First-principles data

MgRh5In4 in P4/mmm / DFT (r2SCAN) / rigidity modulus 74.8 GPa / elastic modulus 194 GPa / Poisson's ratio ν 0.30 / volumetric mass density 10.3 g cm⁻³ / bulk modulus of elasticity 161 GPa / elastic anisotropy index Aᵁ 0.25
tetragonal Ni7GaSb2 in I4/mmm / DFT (r2SCAN) / volume-normalised absorption cross-section of a small spherical particle in water over 400–700 nm 21 μm²/μm³ / volume-normalised absorption cross-section of a small spherical particle in water over 700–1350 nm 3.4 μm²/μm³